{"compound": "Mn2STe", "space_group": "R3m", "system": "+0.75% shear strain between [0001] and [11-20]", "method": "GGA-PBE", "total magnetic moment per atom [μB/atom]": 2.42}
{"compound": "Zr₂CoCu", "space_group": "Pm, monoclinic", "system": "uniaxial [001] strain of +1.5%, laterally clamped", "method": "GGA-PBE", "computed Eg [eV]": 0.00}
{"compound": "GaAlNSb", "space_group": "P3m1", "method": "LDA (VWN)", "computed Eg [eV]": 0.00}
{"compound": "WGeSi", "space_group": "P4mm, tetragonal", "method": "LDA", "density of states within about 0.4 eV of the Fermi energy [states/eV per atom]": 0.190}
{"compound": "Sc₂InB₃N₆", "space_group": "Amm2, orthorhombic", "method": "PET-MAD-S 1.6 (machine-learned potential)", "lowest q = 0 optical phonon frequency ν_opt (minus sign if imaginary) [1/cm]": -572.2}
{"compound": "Mn₆AlSi", "space_group": "Pm3̄, cubic", "system": "constrained to the Mo₆AlSi lattice", "method": "r²SCAN", "total magnetic moment per atom [μB/atom]": 2.84}
{"compound": "PbHgTe₂", "space_group": "R3̄m, rhombohedral", "method": "PET-OMat-S (machine-learned potential)", "atomic volume [Å³/atom]": 32.2}
{"compound": "rutile TiO2", "space_group": "P42/mnm", "system": "-2% biaxial strain in the (001) plane", "method": "GW (G₀W₀@PBE)", "computed min. direct gap [eV]": 3.224, "experimental value": "unstrained TiO2 (rutile, P42/mnm): smallest direct gap 3.2 eV"}
{"compound": "Au₂CdSiSe₄", "space_group": "I4̄, tetragonal", "method": "PBE+D3(BJ)", "formation energy [eV/atom]": -0.17}
{"compound": "2H-WSe2", "space_group": "P63/mmc", "method": "PBE+D3(BJ)", "electron band mass [mₑ]": 0.45}
{"compound": "Ga₂Al₂P₃As", "space_group": "Amm2, orthorhombic", "system": "-2.4% [010] uniaxial strain", "method": "HSE06@PBE", "computed min. direct gap [eV]": 1.993}
{"compound": "carbon dioxide", "space_group": "P6₂22, hexagonal", "method": "r²SCAN", "remark": "doubtful", "directionally averaged hole effective mass (harmonic mean) [mₑ]": 1.657}